Compound	Space group	Case	Functional	Remark	ΔHf [eV atom⁻¹]
UGa	Cmmm	starting from the Cmcm structure	r²SCAN	doubtful	-0.02